| compound | symmetry | functional | plasma frequency [eV] | rms Fermi velocity [×10⁵ m/s] | resistivity times mean free path [×10⁻¹⁶ Ω m²] | lowest plasma frequency [eV] | highest plasma frequency [eV] | resistivity times mean free path along best axis [×10⁻¹⁶ Ω m²] |
|---|---|---|---|---|---|---|---|---|
| SrCaAu2P2 | P-3m1, trigonal | DFT (r2SCAN) | 1.13 | 5.75 | 269 | 0.34 | 1.36 | 193 |